DFT results

Compound	Case	Functional	Remark	net GPC (Ru, 200 °C) [atoms/nm²]	net GPC (Ru, 300 °C) [atoms/nm²]
Ru(acac)2(CO)2/O2 thermal ALD process for Ru on Ru(10-15)	doses: 10 Pa for 2 s then 100 Pa for 10 s, with 5 s purges, acac: acetylacetonate	a mean-field microkinetic model on RPBE//rev-vdW-DF2 (worse than guessing on published processes)	this model missed its lab check; every site acts as a step edge in the model; the precursor already loosens a ligand as it lands; the model has no sink for the precursor's carbon, so any that stays limits growth; saturation is unsure, as dense layers rebuild the surface; etching; that may be false, as this functional puts deposition too far uphill; etching may be this functional's error	-0.40	-190